## KCu2BiCl6 [P-1, no. 2], neutral vacant Cl site (Va(Cl)), 30-atom cell
DFT (r2SCAN) results
net spin moment of the cell: 1 μB
largest spin moment on one atom: 0.388 μB

## HgI2Cl [P1], Se substituting for I (site 3 of 4), 1 in 16
DFT-LDA results
net spin moment of the cell: 1 μB
largest spin moment on one atom: 0.583 μB

## (001) CsZnBr3 surface [C2/m, no. 12], 11.6 Å film
DFT (PBEsol) results
ionization potential: 6.26 eV

## (101) NbV4Mn5 surface [P4/mmm, no. 123], 11.3 Å film
DFT (r2SCAN) results
density of states within about 0.2 eV of the Fermi level: 0.651 states/eV per atom

## Fe2Pt2PdNi [Cm], (010) surface, 5.7 Å film
DFT (PBEsol) results
net moment: 1.40 μB per atom

## RuCu2O5 [C2/m, no. 12], neutral vacant O site (Va(O)) (4-fold site), 32-atom cell, from the pure elements
r2SCAN+D3(BJ) results
defect formation energy: 1.93 eV

## CaCuP2 [Cmcm], (100) surface, 10.2 Å film
TM results
density of states within about 0.2 eV of the Fermi level: 0.368 states/eV per atom

## ZnMoO4 [P2_1/c, no. 14]
r2SCAN+SOC results
theoretical band gap: 4.79 eV
observed: ZnMoO4 (wolframite, P2/c): band gap = 3.22 eV

## VPd2NiGe2 [P-4m2], (001) surface, 13.3 Å film
hybrid DFT (HSE06) results
density of states within about 0.2 eV of the Fermi level: 0.225 states/eV per atom
spin polarisation near the Fermi level: -17.48 %
largest spin moment on one atom: 2.124 μB

## AgAl5 [P4/mmm, no. 123], Al-site Sn (Sn(Al)) (site 1 of 3), 1 in 20
hybrid DFT (HSE06) results
remark: doubtful
density of states within about 0.4 eV of the Fermi level: 0.303 states/eV per atom

## CrCoNiPt [Pmmm, no. 47]
HISS results
remark: doubtful
bulk modulus: 135 GPa

## La2Rh3Zn [R-3m], neutral Zn-on-Rh antisite, 24-atom cell
optPBE-vdW results
density of states within about 0.4 eV of the Fermi level: 0.502 states/eV per atom

## Ca2HFBr2 [P-4m2]
optB88-vdW results
shear modulus (Hill average): 20.41 GPa
Young's modulus (Hill average): 49.99 GPa
elastic constant C11: 90.13 GPa
elastic constant C12: 18.94 GPa
elastic constant C13: 22.82 GPa
elastic constant C33: 23.56 GPa

## Ti4MnSe8 [I-4m2, no. 119], neutral Ti self-interstitial (Ti(i)), 26-atom cell
DFT (r2SCAN) results
density of states within about 0.4 eV of the Fermi level: 0.492 states/eV per atom
spin polarisation near the Fermi level: 58.11 %
net spin moment of the cell: 17.45 μB
largest spin moment on one atom: 4.426 μB

## (001) Ca2Pd2Au3 surface [C2/m, no. 12], 12.8 Å film
HISS results
density of states within about 0.2 eV of the Fermi level: 0.274 states/eV per atom

## (010) Y2Se3 surface [C2/c, no. 15], 6.0 Å film
hybrid DFT (HSE06) results
electron affinity: 2.82 eV

## Hf6Nb6Sn3Si [R-3]
MACE-MPA-0 (machine-learned potential) results
elastic Debye temperature: 297.5 K

## (001) MoNiB2 surface [Pnma, no. 62], 8.9 Å film
hybrid DFT (HSE06) results
remark: doubtful: it includes the strain energy of another functional's geometry
surface energy: 2.22 J/m²

## Mo2S2SeTe, Se-site P (P(Se)) in a sheet, 1 in 6
DFT-LDA results
remark: doubtful
ionization potential: 5.07 eV

## SrCu3Si2 [P6_3/mmc, no. 194]
optPBE-vdW results
density of states within about 0.4 eV of the Fermi level: 0.369 states/eV per atom

## AuCu3 [I4/mmm, no. 139]
r2SCAN+SOC results
density of states within about 0.2 eV of the Fermi level: 0.278 states/eV per atom
mean Fermi velocity: 10.37 10⁵ m/s

## TiRhPdGa [I-4m2, no. 119], Ga-site In (In(Ga)), 1 in 8
rMS-RPBEl results
density of states within about 0.4 eV of the Fermi level: 0.484 states/eV per atom

## ZrSiP2 [Pm, no. 6]
PET-OMat-S (machine-learned potential) results
shear modulus (Hill average): 70.69 GPa
Young's modulus (Hill average): 173.8 GPa
Poisson's ratio (Hill average): 0.229

## (010) Ga2AlAsTe3 surface [Cm, no. 8], 10.2 Å film
HSE03 results
theoretical band gap: 1.12 eV

## (110) IrCoGe2 surface [Fm-3m, no. 225], 4.2 Å film
PET-OMat-S (machine-learned potential) results
surface energy: 0.74 J/m²

## Ru2Pd2SbAs [P-4m2, no. 115]
hybrid DFT (HSE06) results
transverse speed of sound in a polycrystal: 2.458 km/s
elastic Debye temperature: 320.9 K

## (010) IrIn2BiO8 surface [Cmmm, no. 65], 3.5 Å film
r2SCAN+rVV10 results
remark: not the ground state
electron affinity: 5.51 eV

## AgCu2Al2 [P4/mbm], (101) surface, 10.3 Å film
hybrid DFT (HSE06) results
remark: doubtful: it includes the strain energy of another functional's geometry
surface energy: 1.14 J/m²

## NbVAu [Cmmm, no. 65]
vdW-DF-cx results
remark: doubtful: it includes the strain energy of another functional's geometry
energy of mixing from Nb2Au and V2Au in the Fmmm structure: 20.67 meV/atom

## BaTiO3 [Pm, no. 6], neutral vacant O site (Va(O)) (next to 2 Ti), 30-atom cell, from the pure elements
WC results
remark: doubtful: it includes the strain energy of another functional's geometry
defect formation energy: 5.73 eV

## SrMg2In9 [P4/mmm, no. 123], neutral In-on-Mg antisite defect (In(Mg)), 24-atom cell
DFT (r2SCAN) results
density of states within about 0.4 eV of the Fermi level: 0.413 states/eV per atom

## (100) AgSn surface [I4/m, no. 87], 5.3 Å film
DFT (PBEsol) results
remark: doubtful
density of states within about 0.2 eV of the Fermi level: 0.540 states/eV per atom